Computed values

[r²SCAN] monoclinic CdIO2Sb (No. 11): hole mass (at 6° from [10−1]) = 0.48 m_e, hole mass (along b) = 0.94 m_e, hole mass (along [101]) = 2.6 m_e
[r²SCAN] tetragonal CaCu2La2O6 (No. 139): hole mass (in the ab plane) = 0.37 m_e
[r2SCAN+rVV10] monoclinic Cl4CsKZn (No. 11): hole mass (along b) = 0.56 m_e, hole mass (at 11° from a) = 6.2 m_e, hole mass (at 11° from the normal to the ab plane) = 11 m_e
[r2SCAN+rVV10] monoclinic Pm2PrRb3Te6 (No. 12): hole mass (along b) = 0.39 m_e, hole mass (along a) = 0.40 m_e, hole mass (normal to the ab plane) = 2.3 m_e